formula  symmetry  functional  result
AlTa4GeC2  P-6m2  r2SCAN  elastic constant (C11) 310 GPa; elastic constant (C12) 136 GPa; elastic constant (C13) 174 GPa; elastic constant (C33) 316 GPa; elastic constant (C44) 172 GPa
TiNi2Ge  P6_3/mmc  r2SCAN  elastic constant (C11) 329 GPa; elastic constant (C12) 149 GPa; elastic constant (C13) 104 GPa; elastic constant (C33) 311 GPa; elastic constant (C44) 74.0 GPa
BiSe2  C2/m  r2SCAN+rVV10  elastic constant (C44) 6.7 GPa; elastic constant (C55) 18.8 GPa; elastic constant (C66) 24.1 GPa; elastic constant (C15) 2.7 GPa; elastic constant (C25) -0.3 GPa; elastic constant (C35) 3.8 GPa
Mg8LaCa3  R3m  r2SCAN  elastic constant (C11) 65.8 GPa; elastic constant (C12) 18.9 GPa; elastic constant (C13) 14.3 GPa; elastic constant (C33) 70.3 GPa; elastic constant (C44) 20.5 GPa; elastic constant (C14) -5.5 GPa
Al3RhHf2  R-3m  r2SCAN  elastic constant (C11) 273 GPa; elastic constant (C12) 79.7 GPa; elastic constant (C13) 92.1 GPa; elastic constant (C33) 301 GPa; elastic constant (C44) 103 GPa; elastic constant (C14) 3.5 GPa
Rh3MgSc2  P4/mmm  r2SCAN  elastic constant (C11) 241 GPa; elastic constant (C12) 95.7 GPa; elastic constant (C13) 89.5 GPa; elastic constant (C33) 236 GPa; elastic constant (C44) 60.0 GPa; elastic constant (C66) 66.6 GPa
Sc5Sb3  Pnma  r2SCAN  elastic constant (C11) 127 GPa; elastic constant (C12) 51.1 GPa; elastic constant (C13) 43.8 GPa; elastic constant (C22) 147 GPa; elastic constant (C23) 52.3 GPa; elastic constant (C33) 135 GPa
AuRuV  P4/nmm  r2SCAN  elastic constant (C11) 310 GPa; elastic constant (C12) 126 GPa; elastic constant (C13) 167 GPa; elastic constant (C33) 233 GPa; elastic constant (C44) 72.3 GPa; elastic constant (C66) 85.7 GPa
In2HfO5  Pnma  r2SCAN  elastic constant (C44) 48.9 GPa; elastic constant (C55) 66.0 GPa; elastic constant (C66) 85.6 GPa
Sc3Al5O12  Ia-3d  r2SCAN  elastic constant (C11) 330 GPa; elastic constant (C12) 126 GPa; elastic constant (C44) 119 GPa
Sr2IrPd3Sn4  P-4m2  r2SCAN  elastic constant (C11) 120 GPa; elastic constant (C12) 48.1 GPa; elastic constant (C13) 78.7 GPa; elastic constant (C33) 123 GPa; elastic constant (C44) 29.4 GPa; elastic constant (C66) 12.0 GPa
C11H10AgN3O3  P2/c  r2SCAN+rVV10  elastic constant (C11) 31.7 GPa; elastic constant (C12) 17.0 GPa; elastic constant (C13) 12.9 GPa; elastic constant (C22) 24.0 GPa; elastic constant (C23) 11.2 GPa; elastic constant (C33) 30.5 GPa